Computed values

formula & space group & case & theory & remark & result & experiment \\
\hline
zinc(II) selenide & P63mc & on the lattice of ZnS & r2SCAN & - & static permittivity 8 & unstrained ZnSe (F-43m): static permittivity 9.2 (300 K) \\
VInAsF6 & P3 & on the lattice of VInSbF6 & optB88-vdW+U & - & net moment 0.3 μB/atom & - \\
ordered BeSnP1.5Sb0.5 & C2 & - & PET-MAD-S 1.6 (machine-learned potential) & - & shear modulus (Hill average) 44.11 GPa; Young's modulus (Hill average) 108.7 GPa; Poisson's ratio (Hill average) 0.232; longitudinal speed of sound in a polycrystal 5.302 km/s; transverse speed of sound in a polycrystal 3.131 km/s; elastic Debye temperature 370.3 K & - \\
BaHBrCl & Pm & -1% biaxial strain in the (001) plane & r2SCAN+D4 & - & calculated smallest direct gap 5.633 eV & - \\
KAgZrF6 & P312 & at 5 GPa & HSE06 & - & volume 16 Å³/atom & - \\
Cs2TiBr4Cl2 & I4/mmm & on the lattice of Rb2TiBr4Cl2 & PBEsol & without LO-TO splitting & top optical phonon 341 cm-1 & - \\
NiO2F2 & P-1 & +2.4% uniaxial strain along [010] & rVV10 & - & volume 12 Å³/atom & - \\
Rb2AuCuSe2 & C2/m & - & WC & - & calculated smallest direct gap 1.396 eV & - \\